Task: estimate the r2SCAN result for an In atom (neighbours O at 2.11, 2.13, 2.30, 2.32 and 2.33 Å; H at 1.82 Å; nearest metal Zn at 3.03 Å; 1.82 Å from the defect) at an O vacancy holding two H (charge 0; as two H on metals; the missing O was bonded to 4 In; nearest metals In at 1.9 Å, In at 2.2 Å, In at 2.4 Å, In at 2.4 Å and Ga at 3.4 Å) in amorphous phase of In-Ga-Zn-O with 3:1:2 cation stoichiometry (remark: such values missed their lab check, which had only other elements; a learned potential made the glass; the sign means little, as η is near 1).
Answer: nuclear quadrupole interaction constant C_Q(¹¹⁵In) 283 MHz and asymmetry parameter η of the electric field gradient tensor 0.91

Q: What does HSE06 on r²SCAN geometries give for an In atom (bonded to 5 O; 3.49 Å from the defect) at an O vacancy holding one H (charge -1; as H on metal; the missing O was bonded to 3 In; nearest metals In at 2.1 Å, In at 2.1 Å, In at 2.3 Å, In at 3.5 Å and Zn at 3.5 Å) in amorphous ternary oxide containing indium and zinc in a mole ratio of 1 to 5 (remark: such values missed their lab check, which had only other elements; a learned potential made the glass; it may ionize in a larger cell; metals trap two of the electrons, and in HSE06 such forms are almost never as stable as charge +1)?
A: The nuclear quadrupole interaction constant C_Q(¹¹⁵In) is 325 MHz.

Task: estimate the r2SCAN result for an In atom (bonded to 6 O at 2.09 to 2.39 Å) (the lower in coupling of 2 such) in amorphous ternary oxide containing indium and gallium in a mole ratio of 3 to 1 (quenched structure 2, no defects) (remark: such values missed their lab check, which had only other elements; a learned potential made the glass).
Answer: nuclear quadrupole interaction constant C_Q(¹¹⁵In) -222 MHz and asymmetry parameter η of the electric field gradient tensor 0.32

Task: estimate the r2SCAN result for an In atom (bonded to 5 O at 2.08 to 2.27 Å) (the lower in coupling of 2 such) in non-crystalline In2O3 (quenched structure 2, no defects) (remark: such values missed their lab check, which had only other elements; a learned potential made the glass).
Answer: nuclear quadrupole interaction constant C_Q(¹¹⁵In) -169 MHz and asymmetry parameter η of the electric field gradient tensor 0.26

Task: estimate the r2SCAN result for an In atom (bonded to 5 O; 3.29 Å from the defect) at interstitial H (charge +1; as a hydroxyl; nearest metals Ga at 2.3 Å, Zn at 2.4 Å, Ga at 2.5 Å, Ga at 2.9 Å and In at 3.3 Å) in amorphous phase of In-Ga-Zn-O with 2:1:2 cation stoichiometry (remark: such values missed their lab check, which had only other elements; a learned potential made the glass; includes a lasting rearrangement of the glass).
Answer: nuclear quadrupole interaction constant C_Q(¹¹⁵In) 186 MHz and asymmetry parameter η of the electric field gradient tensor 0.71

Task: estimate the LAK on r²SCAN geometries result for an In atom (bonded to 5 O at 2.07 to 2.39 Å) in amorphous In-Zn oxide (In:Zn = 1:3) (defect-free, quenched sample 2) (remark: such values missed their lab check, which had only other elements; a learned potential made the glass).
Answer: nuclear quadrupole interaction constant C_Q(¹¹⁵In) 298 MHz

Task: estimate the HSE06 on r²SCAN geometries result for an In atom (bonded to 5 O; 3.09 Å from the defect) at interstitial H (charge +1; as a hydroxyl; nearest metals In at 2.7 Å, Zn at 2.8 Å, In at 2.8 Å, In at 3.1 Å and In at 3.1 Å) in amorphous InGaZnO4 (cooled at 270 K/ps) (remark: such values missed their lab check, which had only other elements; a learned potential made the glass; includes a lasting rearrangement of the glass).
Answer: nuclear quadrupole interaction constant C_Q(¹¹⁵In) 333 MHz

Task: estimate the HSE06 on r²SCAN geometries result for an In atom (bonded to 6 O; 3.70 Å from the defect) at an O vacancy holding two H (charge +2; as one H on metal and a hydroxyl; the missing O was bonded to 1 In, 1 Ga and 2 Zn; nearest metals In at 1.8 Å, Zn at 2.0 Å, Zn at 2.2 Å, Ga at 2.4 Å and Zn at 3.6 Å) in amorphous phase of In-Ga-Zn-O with 2:1:1 cation stoichiometry (remark: such values missed their lab check, which had only other elements; a learned potential made the glass).
Answer: nuclear quadrupole interaction constant C_Q(¹¹⁵In) -369 MHz